Computed values

Sm<sub>3</sub>Hf(HO<sub>2</sub>)(SeO<sub>4</sub>)<sub>4</sub>(OH)<sub>4</sub>·3H<sub>2</sub>O (P1) by HSE06 (remark: 4f levels left out) -> calculated smallest direct gap 4.91 eV, calculated band gap with SOC 4.80 eV
Na3TmSi2O7 (#173) by r2SCAN -> D<sub>calc</sub> 3.92 g cm⁻³, energy relative to the most stable decomposition products 8 meV/atom
PbLu2S4 (Pnma), (001) surface by r2SCAN (remark: on (001), next to Lu and S) -> energy barrier for dissociating gaseous H<sub>2</sub> on the surface (r²SCAN) 1.34 eV, r2SCAN E<sub>act</sub> for H<sub>2</sub>_ads dissociation 1.51 eV, r2SCAN saddle-point energy for H<sub>2</sub> dissociation 1.34 eV
Y<sub>6</sub>Hf<sub>5</sub>N<sub>9</sub> (R-3m) by r2SCAN -> energy relative to the most stable decomposition products 30 meV/atom, cohesion energy 6.75 eV per atom, electronic density of states at the Fermi level N(E<sub>F</sub>) 0.27 per eV per atom
MoTeO<sub>6</sub> (P2<sub>1</sub>) by r²SCAN+U -> volume 12.1 Å3/atom
AgZnGaTe3 (C2221), interstitial H by the study of a defect (r²SCAN+rVV10, against HSE06's band edges) -> energy of formation of the defect with the Fermi energy at the gap centre, in the growth limit that favours it 1.93 eV
CaCoAlO<sub>4</sub> (Pnma) by HSE06 -> calculated smallest direct gap 3.91 eV
Os<sub>3</sub>B<sub>4</sub> (P6<sub>3</sub>/mmc) by r2SCAN -> bulk modulus B 360 GPa
(100)-oriented Zn<sub>5</sub>In<sub>4</sub>Ga<sub>4</sub>S<sub>17</sub> surface (I-4) by r²SCAN+rVV10 -> E<sub>vac</sub> − E<sub>VBM</sub> 6.63 eV
RbGdO<sub>2</sub> (R-3m) by r2SCAN -> D<sub>calc</sub> 6.44 g cm⁻³, energy relative to the most stable decomposition products -113 meV/atom, cohesion energy 5.48 eV per atom
Li<sub>3</sub>YI<sub>6</sub> (C2) by r2SCAN -> bulk modulus B 13 GPa
CsAgTe (Cmcm) by r²SCAN+rVV10 -> net magnetic moment μ 0.00 μ_B/atom
ZnSbSe<sub>2</sub>S (P-3m1) by r²SCAN+rVV10 -> ΔH<sub>f</sub> -0.39 eV per atom
SrLaAgHgO<sub>4</sub> (P2/m) by r2SCAN -> D<sub>calc</sub> 6.30 g cm⁻³, energy relative to the most stable decomposition products 18 meV/atom, cohesion energy 4.66 eV per atom
In<sub>2</sub>Ti<sub>4</sub>N<sub>3</sub> (R-3m) by r2SCAN -> volume 13.2 Å3/atom
InAlSe<sub>3</sub> (P6<sub>1</sub>) by HSE06+D3 -> net magnetic moment μ 0.00 μ_B/atom
(001)-oriented Ti<sub>18</sub>Al<sub>5</sub>Sn<sub>7</sub>N<sub>9</sub> surface (P1) by r2SCAN -> surface energy γ 0.77 J m⁻²
Ni<sub>10</sub>Zn<sub>8</sub>PbBi<sub>2</sub> (I4/mmm) by r2SCAN -> net magnetic moment μ 0.00 μ_B/atom
Sr<sub>2</sub>BiScO<sub>6</sub> (P2<sub>1</sub>/c) by r2SCAN -> D<sub>calc</sub> 6.31 g cm⁻³, energy relative to the most stable decomposition products -57 meV/atom, cohesion energy 5.37 eV per atom
Ba<sub>12</sub>Lu<sub>23</sub>AuO<sub>48</sub> (P1) by r2SCAN -> volume 15.0 Å3/atom
Mo<sub>2</sub>(ClF<sub>6</sub>)(PF<sub>6</sub>)F<sub>12</sub> (Fm-3m) by optB86b-vdW -> volume 17.1 Å3/atom
TlInO2 (R-3m), (10-17) surface by r2SCAN -> surface energy γ 0.32 J m⁻²
RbBa<sub>2</sub>VO<sub>5</sub> (I4/mcm) by r2SCAN -> rigidity modulus 31 GPa, Young's modulus of elasticity 78 GPa
TcIn22Sc8MgS48 (R3) by r2SCAN (remark: the magnetic order is undecided) -> net magnetic moment μ 0.04 μ_B/atom